Formula  Case  Theory  Remark  EA [eV]
ZrSSe  sheet  DFT-HSE06  -  4.94
VReS4  sheet  DFT-PBEsol  -  4.40
AsSbSeTe2  sheet  DFT-PBEsol  -  4.23
As2Te3 (diarsenic tritelluride)  sheet, -0.8% biaxial strain in its plane  r²SCAN+D3(BJ)  -  3.96
Ge2SeS  sheet  HSEsol  -  3.09
BiPSeTe2  sheet  DFT-r2SCAN  doubtful  4.46
AuBr (aurous bromide)  sheet  DFT-PBE  -  3.31
CdI2  sheet, +2.25% biaxial strain in its plane  DFT-HSE06  -  3.50
P2Te2Se  sheet  DFT-HSE06  -  3.72
WSeTe  sheet, -2.4% biaxial strain in its plane  DFT-r2SCAN  -  3.41
PbSnO2  sheet  DFT-PBEsol  doubtful  2.56
Pt2ZrTiS8  sheet  LAK  -  5.38